Calculated properties

NiSi in Pnma, indium dopant on a nickel site (In<sub>Ni</sub>) | PBEsol on r2SCAN geometries (remark: not checked against measurements) | solution energy (against bulk In and bulk Ni): 3.98 eV
vitreous Si<sub>4</sub>O<sub>5</sub>N<sub>2</sub>, one triplet O2 molecule, most favorable site in one cell, center to nearest glass atom 3.04 Å before insertion, shortest contact after insertion 3.00 Å for O–O | r2SCAN on r2SCAN+rVV10 geometries (remark: not checked against measurements; a learned potential made the glass; the search can miss sites where the gas takes an electron or reacts) | solution energy (from the free gas, negative if bound): -0.09 eV
TiAl in P4/mmm, one O atom captured by the Al monovacancy, O coordinated by 1 Al and 4 Ti, one Ti displaced from its site onto the Al sublattice, vacancy formation energy included, O referenced to O<sub>2</sub> gas and removed Al to elemental Al | r2SCAN (remark: not checked against measurements; run without spin, though r2SCAN would give the crystal moments) | solution energy (without zero-point energy): -2.06 eV | solution energy (with zero-point energy): -2.03 eV
vitreous SiO<sub>2</sub>, one NH3 molecule, guest in the most stable position of one cell, its centre 2.48 Å from the nearest atom of the empty glass, nearest guest–host pair N–Si at 2.03 Å | rev-vdW-DF2 on r2SCAN+rVV10 geometries (remark: not checked against measurements; a learned potential made the glass) | solution energy (from the free gas, negative if bound): -0.74 eV
amorphous Si<sub>36</sub>O<sub>75</sub>H<sub>6</sub> cell representing SiO<sub>2</sub> with one OH per six silicon atoms, one CH4 molecule, guest in the most stable position of one cell, its centre 3.13 Å from the nearest atom of the empty glass, nearest guest–host pair H–O at 2.43 Å | rev-vdW-DF2 on r2SCAN+rVV10 geometries (remark: not checked against measurements; the glass is a bond-switching model) | solution energy (from the free gas, negative if bound): -0.19 eV
Ti2N in P42/mnm, interstitial O, most stable site, O next to 6 Ti and 2 N, O taken from O2 gas | r2SCAN+rVV10 on rescaled r2SCAN geometries (remark: not checked against measurements) | solution energy (without zero-point energy): -4.46 eV | solution energy (with zero-point energy from r2SCAN): -4.44 eV
an extra Au atom in amorphous Pd78Cu6Si16, relaxed from the largest voids, mean over sites | RPBE on r2SCAN geometries (remark: not checked against measurements; a learned potential made the glass) | solution energy (against bulk Au): 0.54 eV
vitreous AlN, one Ar atom, guest in the most stable position of one cell, its centre 0.78 Å from the nearest atom of the empty glass, nearest guest–host pair Ar–Al at 2.52 Å | rev-vdW-DF2 on r2SCAN+rVV10 geometries (remark: not checked against measurements; a learned potential made the glass; bonds of the glass change) | solution energy (from the free gas, negative if bound): 3.41 eV
amorphous SiOCN with 11% H (modelled as Si40O40N18C10H14), one NO molecule, at one cell's lowest site, centred 3 Å from the nearest atom of the undisturbed glass, closest contact O to H 2.45 Å | PBE0-D3(BJ) on r2SCAN+rVV10 geometries (remark: not checked against measurements; the glass is a bond-switching model; the search can miss sites where the gas takes an electron or reacts) | solution energy (from the free gas, negative if bound): -0.31 eV
ScAl in Pm-3m, one O atom captured by the Al monovacancy, O coordinated by 1 Al and 4 Sc, vacancy formation energy included, O referenced to O<sub>2</sub> gas and removed Al to elemental Al | RPBE on rescaled r2SCAN geometries (remark: not checked against measurements) | solution energy (without zero-point energy): -3.46 eV | solution energy (with zero-point energy from r2SCAN): -3.43 eV
interstitial Y atom in amorphous hydrogenated silicon carbonitride, a-SiCN:H, containing 39 at.% H, charge state q = 0, lowest-energy site per supercell, averaged over supercells | r2SCAN (remark: not checked against measurements; the glass is a bond-switching model; the glass settled further in some cells) | solution energy (against bulk Y): -0.08 eV | solution energy (against a free Y atom): -4.20 eV
Al_i in amorphous TeO<sub>2</sub>, q = +3, midgap Fermi level, mean over the most stable site in each supercell | r2SCAN (remark: not checked against measurements; a learned potential made the glass) | solution energy (against bulk Al): -5.31 eV | solution energy (against a free Al atom): -8.89 eV
fluorosilicate glass (SiOF) with 7% F (modelled as Si36F8O68), one He atom, at one cell's lowest site, centred 2.91 Å from the nearest atom of the undisturbed glass, closest contact He to O 2.92 Å | PBE0-D3(BJ) on r2SCAN+rVV10 geometries (remark: not checked against measurements; the glass is a bond-switching model) | solution energy (from the free gas, negative if bound): -0.04 eV
Ru_i in amorphous Si<sub>4</sub>O<sub>5</sub>N<sub>2</sub>, q = +1, midgap Fermi level, mean over the most stable site in each supercell | r2SCAN+rVV10 on r2SCAN geometries (remark: not checked against measurements; a learned potential made the glass) | solution energy (against bulk Ru): 3.47 eV | solution energy (against a free Ru atom): -3.20 eV
extra gallium atom in H-free silicon oxycarbide glass containing 9% C, q = +1, midgap Fermi level, mean over the most stable site in each supercell | HSE06 on r2SCAN geometries (remark: not checked against measurements; the glass is a bond-switching model) | solution energy (against a free Ga atom): -1.89 eV
Al<sub>3</sub>Sc in Pm-3m, nickel dopant on an aluminum site (Ni<sub>Al</sub>), element-rich limits at μ<sub>i</sub> = μ<sub>i</sub>(pure element) or where a vacancy formation energy reaches zero, other compounds neglected | RPBE on r2SCAN geometries (remark: not checked against measurements) | solution energy (Al-rich, Ni from bulk Ni): -0.34 eV | solution energy (Sc-rich, Ni from bulk Ni): -0.93 eV